First-principles data

r2SCAN run on LaInTeO6 (P312, trigonal) finished: magnitude of the In quadrupole coupling constant = 127 MHz, highest nuclear quadrupole resonance frequency of indium = 21.2 MHz, Te-site V_zz = 1.87 ×10²¹ V/m², tellurium electric field gradient (EFG) asymmetry parameter = 0.00, O-site V_zz = 10.2 ×10²¹ V/m², oxygen electric field gradient (EFG) asymmetry parameter = 0.62